Computed values

* gas-phase reaction [ZnCl(OiPr)]2 → 2 ZnCl(OiPr): CCSD(T)//PBE0-D3(BJ) (remark: not checked against measurements) ΔH$_{diss}$(298 K) 208.5 kJ mol⁻¹
* gas-phase reaction [Be(OiPr)2]2 → 2 Be(OiPr)2: r2SCAN-D4//PBE0-D3(BJ) (remark: not checked against measurements) ΔH$_{diss}$(298 K) 244.6 kJ mol⁻¹
* gas-phase reaction [Sb(OSiMe3)3]2 → 2 Sb(OSiMe3)3: PBE0-D3(BJ) (remark: not checked against measurements; the dimer is a loose pair) ΔH$_{diss}$(298 K) 69.7 kJ mol⁻¹, molar reaction entropy Δ_rS_m at 298 K and 1 bar 242 J/(mol K)
* gas-phase reaction [MnI2]2 → 2 MnI2: ωB97M-V//PBE0-D3(BJ) (remark: not checked against measurements; spin-contaminated; a ground state's spin is unsure) ΔH$_{diss}$(298 K) 147.2 kJ mol⁻¹, free energy change ΔG for the reaction at 298 K, 1 bar 96 kJ mol⁻¹, free energy change ΔG for the reaction at 500 K, 1 bar 60 kJ mol⁻¹, free energy change ΔG for the reaction at 700 K, 1 bar 23 kJ mol⁻¹
* gas-phase reaction [Be(NMe2)2]2 → 2 Be(NMe2)2: ωB97M-V//PBE0-D3(BJ) (remark: not checked against measurements) ΔH$_{diss}$(298 K) 223.4 kJ mol⁻¹, free energy change ΔG for the reaction at 298 K, 1 bar 163 kJ mol⁻¹, free energy change ΔG for the reaction at 500 K, 1 bar 122 kJ mol⁻¹, free energy change ΔG for the reaction at 700 K, 1 bar 82 kJ mol⁻¹
* gas-phase reaction [Ti(CF3)4]2 → 2 Ti(CF3)4: ωB97M-V//PBE0-D3(BJ) (remark: not checked against measurements; the functionals disagree widely; a species has a lower, rearranged form) ΔH$_{diss}$(298 K) 226.5 kJ mol⁻¹, free energy change ΔG for the reaction at 298 K, 1 bar 123 kJ mol⁻¹, free energy change ΔG for the reaction at 500 K, 1 bar 68 kJ mol⁻¹, free energy change ΔG for the reaction at 700 K, 1 bar 20 kJ mol⁻¹
* gas-phase reaction [Zr(vinyl)4]2 → 2 Zr(vinyl)4: ωB97M(2)//PBE0-D3(BJ) (remark: not checked against measurements) ΔH$_{diss}$(298 K) 79.2 kJ mol⁻¹
* the gas-phase reaction [InCl2(NEt2)]2 → 2 InCl2(NEt2): PBE0-D3(BJ) (remark: not checked against measurements) ΔH$_{diss}$(298 K) 247.3 kJ mol⁻¹, molar reaction entropy Δ_rS_m at 298 K and 1 bar 252 J/(mol K)
* gas-phase reaction [BEtCl2]2 → 2 BEtCl2: CCSD(T)//PBE0-D3(BJ) (remark: not checked against measurements; the dimer is a loose pair) ΔH$_{diss}$(298 K) 15.1 kJ mol⁻¹
* the gas-phase reaction [Pb(OiPr)2]2 → 2 Pb(OiPr)2: PBE0-D3(BJ) (remark: not checked against measurements) ΔH$_{diss}$(298 K) 175.1 kJ mol⁻¹, molar reaction entropy Δ_rS_m at 298 K and 1 bar 232 J/(mol K)
* gas-phase reaction [ZnMeCl]2 → 2 ZnMeCl: r2SCAN-D4//PBE0-D3(BJ) (remark: not checked against measurements) ΔH$_{diss}$(298 K) 67.7 kJ mol⁻¹
* gas-phase reaction [ZnMeEt]2 → 2 ZnMeEt: CCSD(T)//PBE0-D3(BJ) (remark: not checked against measurements; the dimer is a loose pair) ΔH$_{diss}$(298 K) 25.4 kJ mol⁻¹